Simulation summary

compound	symmetry	theory	net moment [μB per atom]
Na2Mg3Pb2	P21/m	r2SCAN	0.00